Formula; Functional; Result
4H-SiC:Al ([Al] = 10^20.7 cm⁻³, growth temperature 2200 °C, anion share 0.9); VASP (PBEsol); "log₁₀ of the free-hole density nh in cm⁻³ 20.70; acceptor level measured from the valence-band edge 0.160 eV; chemical-potential supersaturation 0.00860 eV"
ZnTe with P impurities at 10^17.9 cm⁻³, grown at 750 °C under conditions corresponding to 0.55 on a scale from anion-poor (0) to anion-rich (1); our DFT code (r2SCAN); "log₁₀ of the free-hole density nh in cm⁻³ 18.05; acceptor level measured from the valence-band edge 0.0447 eV; chemical-potential supersaturation -0.694 eV"
WSe2, doped with 10^20.65 cm⁻³ Nb, grown at 1100 °C with anion share 0.5; VASP (PBEsol with hybrid band edges); "log₁₀ of the free-hole density nh in cm⁻³ 20.65; acceptor level measured from the valence-band edge 0.139 eV; base-10 logarithm of the equilibrium solubility in cm⁻³ 20.86; chemical-potential supersaturation -0.139 eV"
SnS, doped with 10^17.5 cm⁻³ Na, grown at 350 °C with anion share 1; VASP (PBEsol with hybrid band edges); "log₁₀ of the free-hole density nh in cm⁻³ 18.62; chemical-potential supersaturation -0.474 eV"
SnSe with Na impurities at 10^18.35 cm⁻³, grown at 490 °C under conditions corresponding to 1 on a scale from anion-poor (0) to anion-rich (1); VASP (PBEsol with hybrid band edges); "log₁₀ of the free-hole density nh in cm⁻³ 19.01; log₁₀ of the concentration of compensating charges in cm⁻³ 13.93; base-10 logarithm of the equilibrium solubility in cm⁻³ 20.03; chemical-potential supersaturation -0.423 eV"